DFT results

Cs2LiAgThO4 (space group Cm, monoclinic)
functional: r2SCAN
remark: doubtful
hole mass (harmonic mean over directions): 2.437 m_e

MgZnPoTe (space group Cc)
functional: PET-MAD-S 1.6 (machine-learned potential)
remark: without LO-TO splitting
highest zone-center phonon frequency: 255 cm-1

Hf2TaV3N6 (space group R32, rhombohedral)
functional: r2SCAN
formation energy: -1.3 eV/atom

Sc2RuIr (space group P4/mmm, tetragonal)
functional: PBEsol
remark: without LO-TO splitting
highest zone-center phonon frequency: 337 cm-1